Formula; Symmetry; Case; Method; Remark; Result
bixbyite indium oxide; -; As interstitial, charge +3, no free-carrier scattering; PBEsol (partly with r2SCAN force constants) + T-matrix and Boltzmann transport; "the same calculation in r2SCAN missed its lab check on dopants that give free carriers; the defect's scattering is probably a little low; rough, as an atom is too loosely held to be harmonic"; "threshold defect concentration (10% decrease in lattice thermal conductivity κ_lat, 300 K) 2.9e+18 per cm³; threshold defect concentration (50% decrease in lattice thermal conductivity κ_lat, 300 K) 5.3e+19 per cm³"
(201) scandium monosilicide surface; Cmcm; axes: 4.0 × 9.9 × 3.7 Å; r2SCAN+rVV10//rev-vdW-DF2; not checked against measurements; E_vac − EF 3.69 eV
Pt3Ti; Pm-3m; shear displacement of 1/6[11-2] across the (111) slip plane, between atomic planes 2.26 Å apart; LDA on r2SCAN geometries; "not checked against measurements; the energy rises all the way to the end"; unstable stacking fault energy γ_usf with relaxation only normal to the slip plane 607 mJ/m²
amorphous oxide with a metal composition of In:Ga:Zn = 2:1:1; -; "O atom (of a hydroxyl; neighbours Ga at 1.96 Å (which has 4 O), Ga at 2.20 Å (5 O), In at 2.37 Å (5 O); H at 0.976 Å; 0.98 Å from the defect) at interstitial H (charge -1; as a hydroxyl; nearest metals Ga at 2.5 Å, Ga at 2.6 Å, In at 2.8 Å, Ga at 3.1 Å and Ga at 3.1 Å)"; LAK ΔSCF on r2SCAN geometries; "a learned potential made the glass; it may ionize in a larger cell; metals trap two of the electrons, and in HSE06 such forms are almost never as stable as charge +1; includes a lasting rearrangement of the glass; without the cell's charged background, about 0.2 eV higher per unit of positive charge"; ΔEB(O 1s) with respect to the pristine-film O average 1.60 eV
amorphous oxide with a metal composition of In:Ga:Zn = 1:3:2; -; "O atom (of a hydroxyl; neighbours Zn at 2.08 Å (which has 5 O), In at 2.27 Å (6 O), In at 2.32 Å (6 O); H at 0.971 Å; 0.97 Å from the defect) at interstitial H (charge +1; as a hydroxyl; nearest metals Zn at 2.4 Å, In at 2.5 Å, In at 2.8 Å, Ga at 2.9 Å and Zn at 2.9 Å), 1 eV broadening, energy scale calibrated to ZnO's measured peak"; LAK with a full core hole on r2SCAN geometries; "such values missed their lab check; a learned potential made the glass"; "O K-edge absorption onset at a cross section of 0.25 Mb 533.35 eV; absorption-weighted mean photon energy ⟨E⟩ at the O K edge from 528 to 548 eV 539.04 eV; O K-edge NEXAFS peak position (1st of 2) 534.8 eV; energy of the 2nd of 2 peaks in the O K-edge XANES 539.3 eV"
β-Si3N4(0001) with mixed OH/NH termination (6.0 and 6.0 groups per nm², respectively); -; reaction O-H* + Ru(EtCp)(dmpd) → O-Ru(EtCp)* + Hdmpd (Ru(EtCp)(dmpd) = (2,4-dimethylpentadienyl)(ethylcyclopentadienyl)ruthenium), 1.50 nm² cell, gas at 10 Pa; transition-state theory on optB88-vdW//r2SCAN+rVV10; "r2SCAN+rVV10 missed its lab check on sticking probabilities; the slab has a lower form"; "log10(r_net / s⁻¹) per site at 150 °C, competing reactions neglected -5.5; log10(r_net / s⁻¹) per site at 250 °C, competing reactions neglected -3.3; log10(r_net / s⁻¹) per site at 350 °C, competing reactions neglected -1.9; log10(r_net / s⁻¹) per site at 450 °C, competing reactions neglected -1.2"
zirconia; Pca2_1; Ti on the Zr site; HSE; "less sure for a partly filled d or f shell; the carriers may be the host's own; a charge may not be stable; the host's gap may be too narrow; this method missed its lab check"; "transition level (2+/0) above Ev 1.05 eV; transition level (2+/0) below Ec 4.48 eV"
Ru adatom on free-standing 1H-WS2 monolayer with a WS_6 vacancy, one W removed with all six nearest S; -; -; HSE06+rVV10 on r2SCAN+rVV10 geometries; "the same calculation in r2SCAN+rVV10 missed its lab check; the empty opening is metastable"; "binding energy at the most stable site, relative to the free atom (positive = bound) 6.77 eV; most favourable site energy, adatom on the perfect sheet taken as zero -4.55 eV"